DFT results

formula	system	method	remark	result
bare W(110)	reaction [S]* + Mo(PhEt)2 → [S]Mo(PhEt)* + PhEt (Mo(PhEt)2 = bis(ethylbenzene)molybdenum) at a full inhibitor layer of butanethiol (bound by BuSH → C4H9* + S* + ½ H2; 2.7 per nm²), 1.48 nm² cell	rev-vdW-DF2//r2SCAN+rVV10	not checked against measurements; a structure isn't fully relaxed; from a constrained structure, not a true saddle	transition-state energy (relative to the separated reactants) 1.67 eV
amorphous Si3N4 with surface densities of 4.3 NH2 and 4.3 NH per nm²	reaction [C2H2N3]* + Ru(EtCp)2 → EtCp* + [C2H2N3]Ru(EtCp) (Ru(EtCp)2 = bis(ethylcyclopentadienyl)ruthenium) at a full inhibitor layer of 1,2,4-triazole (bound by triazole + NH2* → C2H2N3* + NH3; 3.4 per nm²), 1.16 nm² of surface per supercell	ωB97M-V//r2SCAN+rVV10	not checked against measurements; from a constrained structure, not a true saddle; its edge-sharing tetrahedra may be unusually reactive; one patch of a glass that a learned potential made; the slab has a lower form	transition-state energy (relative to the separated reactants) 4.19 eV; activation barrier (from the adsorbed state) 5.20 eV